DFT results

| compound | symmetry | system | method | result |
|---|---|---|---|---|
| AuZr₈ | I4/mmm | - | EAM (force field) | average volume per atom 23.1 Å^3/atom |
| In₆MgZr₅ | P1̄ | Hf_Zr (next to 8 In, 1 Mg and 3 Zr), 1 out of 10 | MVS | density of states N(E) averaged over approximately E_F ± 0.4 eV 0.543 states/eV per atom |
| Ag₄Cu₄PtRu₅ | P1̄ | - | DFT (PBEsol) | theoretical density 11.76 g/cc; nearest-neighbor distance averaged over all atoms 2.611 Å; lattice parameter a 4.656 Å; b 5.423 Å; cell length c 8.580 Å; mean interatomic distance between platinum and its 12 nearest neighbouring atoms 2.661 Å |
| MoSe₃ | Cmcm | - | DFT-LDA | average volume per atom 23.6 Å^3/atom |